Simulation summary

Ag2CuSn (P21/m) (+3% biaxial strain in the (100) plane) was studied in LDA, where its maximum distance from Ag to its first-shell neighbors equals 3.303 Å and its ε<sub>zz</sub> (z normal to the (100) plane) equals -3.700 %. orthorhombic Ag<sub>3</sub>Sn (biaxial ε<sub>∥</sub> = -1.6%, (001) plane) was studied in PBEsol, where its maximum distance from Ag to its first-shell neighbors equals 3.044 Å. Within PBE, orthorhombic Ag<sub>5</sub>CuSn<sub>2</sub> (Pmm2) (biaxial ε<sub>∥</sub> = -2%, (100) plane) is found to have a maximum distance from Ag to its first-shell neighbors of 3.032 Å and an ε<sub>zz</sub> (z normal to the (100) plane) of 2.393 %. AgBiO2 (C2/m) (+1.2% uniaxial strain along [001]) was studied in PBEsol, where its maximum distance from Ag to its first-shell neighbors equals 2.041 Å and its average lateral strain equals -0.306 %.